MS-B86bl gives SnAg<sub>2</sub>BaSe<sub>3</sub>Te in P1, no. 1 an E<sub>f</sub> of -0.68 eV atom⁻¹.
HSE06 hybrid DFT gives Mo<sub>3</sub>Ta<sub>5</sub> in P4/mmm, no. 123 an E<sub>f</sub> of -0.19 eV atom⁻¹.